First-principles data

Compound	Space group	Method	ΔH_mix relative to BaSi₂ (P4332) and BaGe₂ (P4332) [meV per atom]
BaGeSi	No. 198	PET-OMAD-S (machine-learned potential)	7.682